## hexagonal Y3Mn3In2Ga (P-62m)
DFT (r2SCAN) results
largest atomic moment: 4.09 μB
magnetisation: 0.00 T
size of the spin polarisation at Fermi level: 0.0 %
lead of parallel spins over the best other order: -170 meV per magnetic atom

## trigonal NaNbCl6 (P312)
hybrid DFT (HSE06) results
computed least direct gap: 3.36 eV

## cubic Fe3PdB (Pm-3m)
DFT (r2SCAN) results
largest atomic moment: 2.72 μB
magnetisation: 1.67 T
size of the spin polarisation at Fermi level: 61 %
lead of parallel spins over the best other order: 135 meV per magnetic atom
measured: Fe3PdB (amorphous): saturation moment per atom 1.42 μB (4.2 K, total moment divided by Fe atoms, vibrating sample magnetometer)

## orthorhombic Hg2TeO3 (Pma2)
hybrid DFT (HSE06) results
computed least direct gap: 3.29 eV

## tetragonal Pr6Fe13Ge (I4/mcm)
DFT (r2SCAN) results
density: 7.11 g/cm³
energy above competing phases: 32 meV/atom
states at Fermi level: 0.74 per eV per atom

## tetragonal Y2UOs2 (P4/mbm)
DFT (r2SCAN) results
magnetic moment: 0.00 μB/atom

## FeF4 (R-3)
r2SCAN+U results
remark: the magnetic order is undecided
largest atomic moment: 3.21 μB
magnetisation: 0.21 T
lead of parallel spins over the best other order: -13 meV per magnetic atom

## chalcopyrite BeCN2 (I-42d)
DFT (r2SCAN) results
bulk modulus: 332 GPa

## NaGaSi2N4 (Pc)
DFT (r2SCAN) results
density: 3.98 g/cm³
energy above competing phases: 91 meV/atom
cohesive energy: 5.04 eV/atom

## hexagonal Ba3FeO4 (P63/m)
hybrid DFT (HSE06) results
formation energy: -2.37 eV/atom

## cubic Na3LaO3 (Pm-3m)
DFT (r2SCAN) results
magnetic moment: 0.00 μB/atom

## orthorhombic SrCu2O4 (Fmmm)
DFT (r2SCAN) results
formation energy: -1.44 eV/atom

## hexagonal Sr4FeOS4 (P63mc)
DFT (r2SCAN) results
density: 3.79 g/cm³
energy above competing phases: 86 meV/atom
cohesive energy: 4.82 eV/atom

## CsNa3Se2 (R-3m)
hybrid DFT (HSE06) results
computed least direct gap: 2.61 eV

## MnPtBe2 (Fm-3m), transition: Curie
PBE force theorem, mean field results
mean-field Curie temperature by the force theorem: 543 K

## orthorhombic CeOs2B2 (Fddd)
DFT (r2SCAN) results
density: 12.07 g/cm³
energy above competing phases: -59 meV/atom
cohesive energy: 7.05 eV/atom
states at Fermi level: 0.89 per eV per atom

## Ba2FeO3 (P-3m1)
r2SCAN+U results
remark: the magnetic order is undecided
largest atomic moment: 3.62 μB
magnetisation: 0.47 T
lead of parallel spins over the best other order: 0.0 meV per magnetic atom

## Si2As2H (Pbam)
hybrid DFT (HSE06) results
computed least direct gap: 2.30 eV

## monoclinic NaCrCl3 (Cc), transition: Curie
PBE+U fit to orders, mean field results
mean-field Curie temperature by the fit to orders: 100 K

## monoclinic Sr2GeS4 (P21)
hybrid DFT (HSE06) results
computed band gap: 3.68 eV

## cubic Cs6Na2Sn (Fm-3m)
DFT (PBE) results
volume: 85.6 Å³/atom

## Zr2AgIn (P4/mmm)
DFT (r2SCAN) results
density: 8.08 g/cm³
energy above competing phases: 54 meV/atom
cohesive energy: 4.39 eV/atom
states at Fermi level: 0.78 per eV per atom

## perovskite RbMnF3 (Pm-3m)
spin-polarised G0W0 from HSE06 results
margin from the conduction edge up to the lowest empty d level by G0W0 from HSE06: 2.61 eV

## CsLuCl4 (P2/c)
hybrid DFT (HSE06) results
computed band gap: 6.56 eV

## NiCo3S4 (C2)
DFT (r2SCAN) results
density: 4.34 g/cm³
cohesive energy: 4.31 eV/atom

## tetragonal In2AlP3 (I-4m2)
hybrid DFT (HSE06) results
computed band gap: 2.12 eV

## Y5Bi3 (P63/mcm)
DFT (r2SCAN) results
formation energy: -0.86 eV/atom

## AcSCl (Pnma)
hybrid DFT (HSE06) results
computed band gap: 4.16 eV

## monoclinic Ni7Cr2O10 (C2/m)
r2SCAN+U results
density: 6.13 g/cm³
energy above competing phases: 42 meV/atom

## orthorhombic ScMnBi2 (Pnnm)
r2SCAN with spin-orbit coupling in second variation results
anisotropy constant K in r2SCAN: 0.52 MJ/m³
anisotropy energy per magnetic atom in r2SCAN: 0.346 meV
orbital moment of the most magnetic atom in r2SCAN: 0.076 μB

## cubic Ti2ReFe (Fm-3m)
DFT (PBE) results
largest atomic moment: 0.58 μB
magnetisation: 0.08 T
size of the spin polarisation at Fermi level: 23 %
lead of parallel spins over the best other order: 17 meV per magnetic atom

## cubic Rb2AuRhCl6 (Fm-3m)
r2SCAN+rVV10 results
volume: 24.7 Å³/atom